Task: estimate the HSE06 result for the point defect Pdᵢ in anosovite-type Ta₃N₅.
Answer: shortest Pd–N separation, defect charge +2 2.09 Å, shortest Pd–N separation, defect charge +1 2.13 Å and shortest Pd–N separation, defect charge 0 2.12 Å